First-principles data

compound  system  functional  remark  optical permittivity perpendicular to c  optical permittivity along c
magnesium- and silicon-codoped wurtzite Al0.67Sc0.33N, with 2.08% and 2.08% of cation sites occupied, respectively  stress-free, one quasi-random Al30Sc16SiMgN48 cell  LDA  the same calculation in r2SCAN+rVV10 missed its lab check  5.35  5.66